DFT results

* triclinic C6H10FNO4 (P-1, triclinic): r²SCAN + spin-orbit coupling band gap E_g including spin-orbit coupling (r2SCAN) 5.02 eV
* MgZr3N4 (I4/mmm): r2SCAN plasma frequency 5.82 eV, rms band velocity at the Fermi level 8.28 ×10⁵ m/s, electrical resistivity times electron MFP 12.5 ×10⁻¹⁶ Ω m², ω_p,min 4.13 eV, max. plasma freq. 6.50 eV, ρλ product along the best axis 10.4 ×10⁻¹⁶ Ω m²
* monoclinic lanthanum palladium silicide (La2Pd2Si) (C2/c, monoclinic): r2SCAN V/N 22 Å^3/atom
* trigonal cesium calcium lead fluoride (Cs3Ca2PbF9) (P-3m1, trigonal): r2SCAN occupation n_2p per F atom 5.8, barycentre of the filled part of the F 2p band referenced to the valence band edge E_v -2.27 eV
* rhombohedral intermetallic CaPt2Ga (R-3m, rhombohedral): r2SCAN DOS at E_F 0.38 per eV per atom
* monoclinic C6H4CsNO3 (P21/c, monoclinic): r²SCAN+rVV10 shear modulus 6.5 GPa, Young modulus 17.5 GPa, Poisson's ratio 0.35, mass density 2.48 g/cm^3, bulk modulus 17.2 GPa, universal anisotropy index (5G_V/G_R + K_V/K_R − 6) 2.6
* monoclinic Bi4TeS5 (C2/m, monoclinic): r²SCAN+rVV10 Te-site V_zz -19.4 ×10²¹ V/m², Te-site field-gradient asymmetry parameter 0.93
* tetragonal intermetallic MgRhPt6 (P4/mmm, tetragonal): r2SCAN lightness in the CIE L*a*b* color space 88, CIELAB a* -1, CIELAB yellow-blue coordinate b* 4, C* value in CIELAB color space 4
* In6Sn8S19 (P1): r2SCAN average Bader charge of In 1.43 e, average Bader charge of Sn 1.25 e, average Bader charge of S -0.98 e
* cubic intermetallic HfNi4Cu (F-43m, cubic): r2SCAN lightness in the CIE L*a*b* color space 83, CIELAB a* 2, CIELAB yellow-blue coordinate b* 12, C* value in CIELAB color space 12
* BeAl2Se4 (I-4): r²SCAN shifted to the HSE06 gap energy at which direct absorption first reaches 1 per micrometre 3.79 eV, calculated optical absorption onset relative to E_g 0.46 eV, energy at which direct absorption first reaches 10 per micrometre 4.44 eV, linear absorption coefficient (direct transitions, 589 nm) 0.00 per μm, ideal solar cell efficiency for a 0.5 μm thick absorber with direct absorption only 0.4 %
* monoclinic lithium tin nitride (LiSnN) (C2/m, monoclinic): r²SCAN+rVV10 occupation n_5s per Sn atom 1.4, band center ε_5s − E_F of occupied Sn states -6.30 eV, occupation n_5p per Sn atom 1.7, band center ε_5p − E_F of occupied Sn states -3.24 eV, occupation n_2p per N atom 4.4, band center ε_2p − E_F of occupied N states -3.17 eV